Calculated properties

TiCu4Si (Cmcm) was studied in DFT (r2SCAN), where its volume equals 12.6 Å^3/atom.
As2SeTe2 (P21/c, No. 14) was studied in r2SCAN+rVV10, where its volume equals 29.2 Å^3/atom.
Fe7GaAl4 (P-3m1) was studied in DFT (r2SCAN), where its volume equals 12.6 Å^3/atom.
NbO20P4V3 (P4, No. 75) was studied in r2SCAN+U, where its volume equals 11.5 Å^3/atom.
O4Sc6Se5 (C2/m, No. 12) was studied in r2SCAN+rVV10, where its volume equals 17.4 Å^3/atom.
Within DFT (r2SCAN), Hf2NZr (Cmmm, No. 65) is found to have a volume of 17.6 Å^3/atom.
Within DFT (r2SCAN), GaO6Rh3 (Pc, No. 7) is found to have a volume of 10.4 Å^3/atom.
Within hybrid DFT (HSE06), Cs2PbZn (P63/mmc, No. 194) is found to have a volume of 59.2 Å^3/atom.
NTa3 (R-3c, No. 167) was studied in DFT (r2SCAN), where its volume equals 14.7 Å^3/atom.
Within r2SCAN+rVV10, As2Be11P6Sr (I-4m2, No. 119) is found to have a volume of 14.3 Å^3/atom.
Within DFT (PBEsol), NbVZnZr2 (I4mm, No. 107) is found to have a volume of 17.7 Å^3/atom.
Within hybrid DFT (HSE06), Be2BPN4 (Pc) is found to have a volume of 7.2 Å^3/atom.